DFT results

| Crystal | Symmetry | System | Functional | Remark | Result |
|---|---|---|---|---|---|
| PRuSb | Pmn21, No. 31 | - | DFT (LDA) | doubtful: it includes the strain energy of another functional's geometry | formation energy per atom -0.42 eV per atom |
| Al2Ba3O6 | I4/mmm, No. 139 | - | MACE-MPA-0 (machine-learned potential) | - | volume 15.3 Å^3/atom |
| NaLi2Ba3SbBi2 | Imm2 | - | DFT (r2SCAN) | - | conduction-band effective mass 0.30 m₀ |
| Co2WSi3 | P-4m2 | - | AM05 | - | volume 13.3 Å^3/atom |
| AlC2GeMo4 | P-6m2, No. 187 | same cell size and shape as Nb4AlGeC2 | DFT-PBEsol | - | calculated bandgap 0.00 eV |
| IrRu9 | P-6m2, No. 187 | - | PET-OMat-S (machine-learned potential) | - | frequency of the lowest Γ-point optical mode (negative values denote imaginary frequencies) 51.81 cm^-1 |
| Hg4Se2Te5Zn3 | R3m, No. 160 | sheared by +4.5% between the [1-100] and [0001] axes | DFT (r2SCAN) | - | E_strain 3.018 meV per atom; shear stress 0.707 GPa |
| AlNi4Ru3 | Pmmm, No. 47 | - | DFT (r2SCAN) | - | a 3.637 Å; lattice parameter b 3.639 Å; c 7.261 Å; volumetric mass density 9.762 g/cc; mean nearest-neighbour distance 2.564 Å; minimum first-shell distance around Al 2.571 Å |
| Ba3O6Pd2Sr | C2, No. 5 | - | mBEEF | doubtful | harmonic mean of the directional hole effective masses 2.058 m₀ |
| PtAu2AgIn2 | R3m | at 3 GPa | DFT (r2SCAN) | - | near-Fermi-level density of states (DOS, window half-width ≈ 0.2 eV) 0.357 states/eV per atom |
| V3W | Immm | - | PET-OMat-S (machine-learned potential) | - | formation energy per atom -0.04 eV per atom |
| In4GaScP6 | Pmm2 | - | PET-OMAD-S (machine-learned potential) | without LO-TO splitting | top zone-centre optical mode 361 cm^-1 |
| AgAl4Co3 | P4/mmm, No. 123 | - | optB88-vdW | - | volume 13.0 Å^3/atom |
| Au2Pd | Cmmm, No. 65 | - | PBEsol+DMFT | - | calculated bandgap 0.00 eV |
| CrN2Ta2W | P21/m, No. 11 | - | DFT (r2SCAN) | - | formation energy per atom -0.81 eV per atom |
| BiCdIn3 | P21/m, No. 11 | - | DFT (r2SCAN) | doubtful | near-Fermi-level density of states (DOS, window half-width ≈ 0.2 eV) 0.410 states/eV per atom |